formula & space group & system & measured & theory & remark & result \\
\hline
wurtzite CdS & P63mc & - & electronic permittivity = 5.32, refractive index = 2.5 (visible spectrum) & DFT-LDA & doubtful & mean clamped-ion dielectric constant 6.640; static refractive index n(0) averaged over directions 2.577 \\
Y3NbO7 & Cmmm & at 20 GPa & - & GLLB-SC & doubtful & electron effective mass 1.07 m₀ \\
rhombohedral Li2 Nb1 O6 Sb1 & #148 & - & - & DFT (PBE) & - & bulk modulus K 142 GPa \\
WC-type TaAs & - & - & - & DFT-LDA & - & density of electronic states g(E) within roughly 0.2 eV on either side of the Fermi level 0.142 states/eV per atom \\